Within dielectric-dependent PBE0, 4H-SiC with an amorphous Al0.8Sm0.2O1.5 overlayer (remark: a learned potential made the glass; 4f levels left out) is found to have a theoretical insulator gap of 6.768 eV.
Within r²SCAN with hybrid band edges, amorphous Y0.8Si0.2O1.6 on GaN (remark: a learned potential made the glass) is found to have a hole barrier of 0.941 eV.
Within r²SCAN+rVV10, a film of Y(0001) on TiSi-ended Mn5Si3-type Ti5Si3(10−11) is found to have a work of separation of 2.97 J/m², a work of adhesion (at most twice the metal's surface energy) of 2.42 J/m², a contact angle of 0 degrees and a spacing of 1.81 Å.
Au-doped Al at 750 K was studied in r2SCAN, where its free energy of segregation to grain boundaries equals -0.472 eV, its segregation energy at the deepest site equals -0.527 eV and its volume added per dissolved atom equals 0.616 Å³.
Within r²SCAN+rVV10, hexagonal Hf(0001) deposited on cubic Bi12SiO20(110) is found to have a shortest distance across of 1.92 Å and an interface dipole of 0.22 eV.
Within r²SCAN+rVV10 with HSE06 band edges, cubic Lu2Sn2O7(110) on monoclinic Cu2GeS3(010) is found to have a valence offset (film less substrate) of -2.06 eV and a conduction offset (film less substrate) of 1.16 eV.
Within r²SCAN with HSE06 band edges, LaPd3 on β-Ga2O3(100) (remark: this method failed its lab check) is found to have an electron barrier of 0.17 eV and a hole barrier of 4.02 eV.
Within r2SCAN, As substituting for Si at the Si(110)/SiO2 interface (abrupt model) (areal density 0.8 × 10¹⁴ cm⁻²) (remark: a nearly equal site gives another shift; an idealized interface; this method failed its lab check) is found to have a segregation energy (from the interior of Si) of 0.03 eV.
Within r2SCAN, the TiAl/GaAs(100) interface is found to have an interface energy of 0.58 J/m².
crystalline W3ZrN4 on amorphous ZrO2 with 2 O/nm² between them was studied in r2SCAN (remark: a learned potential made the glass; this method failed its lab check), where its effective work function equals 3.936 eV.
Within r²SCAN with HSE06 band edges, BeAu on ZnO(10-10) (remark: this method failed its lab check) is found to have an electron barrier of -0.17 eV and a hole barrier of 2.67 eV.
Within r²SCAN+rVV10, a film of Ir(001) on BaO-ended cubic perovskite-type BaZrO3(001) (remark: this method failed a lab check: a work of adhesion's change between two substrates) is found to have a work of separation of 1.31 J/m², a work of adhesion (at most twice the metal's surface energy) of 1.31 J/m² and a contact angle of 129 degrees.
tetragonal ZrAl3(001) deposited on orthorhombic LaAsTe(001) was studied in r²SCAN+rVV10 (remark: this method failed a lab check: work of separation), where its work of separation equals 1.36 J/m².
the Ti2Pd3/InGaAs2(001) interface was studied in r2SCAN, where its interface energy equals 0.33 J/m².
cubic CrN(100) deposited on rhombohedral KHoS2(10-14) was studied in r²SCAN+rVV10, where its work of separation equals 0.69 J/m², its shortest distance across equals 2.54 Å and its interface dipole equals 0.57 eV.
the NbSi2/AlGaN2(10-10) interface was studied in r2SCAN, where its interface energy equals 1.95 J/m².
a film of Ir(111) on rock salt-type KBr(001) was studied in r²SCAN+rVV10 (remark: this method failed a lab check: a work of adhesion's change between two substrates), where its work of separation equals 0.52 J/m², its work of adhesion (at most twice the metal's surface energy) equals 0.52 J/m² and its contact angle equals 145 degrees.
Within r²SCAN+rVV10 with HSE06 band edges, cubic Gd2Ti2O7(110) on monoclinic Cu2SiS3(010) (remark: 4f levels left out) is found to have a valence offset (film less substrate) of -2.65 eV and a conduction offset (film less substrate) of -0.67 eV.
Within dielectric-dependent PBE0, SiGe with an amorphous Si0.3Zr0.7O2 overlayer (remark: a learned potential made the glass; this method failed its lab check) is found to have a theoretical insulator gap of 6.224 eV.
crystalline WN on amorphous Al2O3 was studied in r2SCAN (remark: a learned potential made the glass; this method failed its lab check), where its effective work function equals 4.603 eV.
cubic ZnGa2O4(100) deposited on orthorhombic Sr3Sn2O7(100) was studied in r²SCAN+rVV10, where its work of separation equals 1.59 J/m², its shortest distance across equals 1.83 Å and its interface dipole equals 0.93 eV.
cubic Cs(110) deposited on tetragonal GdVO4(110) was studied in r²SCAN+rVV10 (remark: this method failed a lab check: work of separation), where its work of separation equals 0.72 J/m².
TaNi3 on AlGaN2(0001) was studied in r2SCAN, where its interface energy equals 2.68 J/m².
Zr in place of Ni at the interface of NiSi(010) on Si(001) (1.69×10¹⁴ per cm²) was studied in r2SCAN (remark: another sort of site lies lower; a nearly equal site gives another shift; a lone dopant may differ; an idealized interface; this method failed its lab check), where its segregation energy (from the interior of NiSi) equals -1.72 eV and its shift of the electron barrier (doped less clean) equals 0.08 eV.